DFT results

## PtPb2 (Fm-3m), (110) surface
PET-MAD (on structures that it relaxed, not DFT) results
MLIP activation barrier Ea for H₂S dissociation from the gas phase at MLIP-optimized geometries: 0.00 eV
dissociation barrier of adsorbed H₂S (MLIP, on MLIP-relaxed structures): 0.43 eV